First-principles data

## Si0.75Ge0.25 (001) 2x1, clean, fully strained to Si, in-plane strain −1.0%, reaction AsH3(g) → AsH2* + H* (dissociative adsorption; AsH2 goes to the Si atom and H to the Ge atom) at the two atoms of one dimer (bare Si and bare Ge), 2.36 nm² cell
r2SCAN+rVV10 results
remark: one random arrangement of the alloy
transition-state interatomic distance of the As–Si bond made in the reaction: 2.39 Å
transition-state interatomic distance of the H–Ge bond made in the reaction: 2.05 Å
d(As–H) at the TS (bond cleaved): 1.68 Å
minimum possible magnitude of the imaginary frequency at the saddle point: 855 1/cm